First-principles data

Q: What does r2SCAN+rVV10 give for NaRhTe2 (P-3m1, trigonal)?
A: The magnetization M is 0.00 μ_B/atom.

Q: What does r²SCAN give for Ti2TaC3 (Pnma)?
A: The magnetization M is 0.00 μ_B/atom.

Task: estimate the r²SCAN result for Fe5Ir3 (Cmmm, orthorhombic).
Answer: magnetization M 2.31 μ_B/atom

Q: What does r²SCAN give for Li6Cd3Tl (P2_1/m, monoclinic)?
A: The magnetization M is 0.00 μ_B/atom.

Q: What does r2SCAN+rVV10 give for La4AgTe3 (P2/c, monoclinic)?
A: The magnetization M is 0.00 μ_B/atom.

Q: What does r²SCAN give for CsCl-type TiNi?
A: The magnetization M is 0.00 μ_B/atom.

Q: What does HSE06 give for K3GaP2 (Ibam, orthorhombic)?
A: The magnetization M is 0.00 μ_B/atom.

Q: What does r²SCAN give for NdGeSi (Imma, orthorhombic) (remark: 4f moments left out)?
A: The magnetization M is 0.00 μ_B/atom.